DFT results

reaction Ru(dmpd)2* + O* → Ru(CH3C(CH)CHC(CH2)CH3)(dmpd)* + OH* on Ru(10-15), dmpd: 2,4-dimethylpentadienyl
functional: r2SCAN+rVV10//rev-vdW-DF2
remark: the same calculation in rev-vdW-DF2 missed its lab check; a much lower path may exist
activation energy relative to the separately adsorbed reactants: 1.60 eV

the reaction CH3CH2C(O)CHCHCHCH* + O* → CH3CH2C(O)CHCHCCH* + OH* on Mo(110)
functional: rev-vdW-DF2
remark: this method missed its lab check
activation energy relative to the separately adsorbed reactants: 1.58 eV